crystal & space group & theory & energy of formation [eV/atom] & experiment \\
\hline
trigonal BiS$_{6}$Sb$_{5}$ & P3m1, trigonal & PBE+D3(BJ) & -0.3 & - \\
AuAgAl4 & Cccm & PET-OMat-S (machine-learned potential) & -0.1 & - \\
HfWO5 & Pm & r2SCAN & -2.8 & - \\
cubic SiZr & Fm$\bar{3}$m, cubic & LDA & -0.8 & SiZr (orthorhombic): formation enthalpy -35.4 kcal/mol \\